formula & case & method & remark & isotropic hyperfine coupling constant of ⁵⁹Co [MHz] & axial part (A$_∥$ − A$_{iso}$)/2 of the ⁵⁹Co hyperfine coupling [MHz] \\
\hline
monoclinic zirconia & Co on the Zr site, charge +1, spin 2, about C1 symmetry, nucleus: Co with 6 O at 1.73 to 2.19 Å, part of the defect and with the most spin & r²SCAN on HSE06 geometries & transition-metal guests' couplings missed their lab check; a lower, rearranged state exists; the ground state is unsure; the orbital term is left out, and may be large; in a test radical the isotropic part was over 25% off the all-electron value & -62.3 & 21.2 \\